First-principles data

With B3LYP-D4/C-PCM with 12 explicit outer waters, we obtain for aqueous [VO(C4H4O6)(H2O)3] (octahedral, doublet, ligand bound by 1 alcohol O and 1 carboxyl O, protonated at alcohol O and carboxyl O; ligand, in any protonation state: L-tartrate) a mean bond length from V to the ligand's alcohol O of 1.908 Å, a mean bond length from V to the ligand's carboxyl O of 2.020 Å, a mean bond length from V to oxo of 1.601 Å, a mean bond length from V to water of 2.184 Å, a number of hydrogen bonds donated to the outer waters of 6 and a number of hydrogen bonds accepted from the outer waters of 5.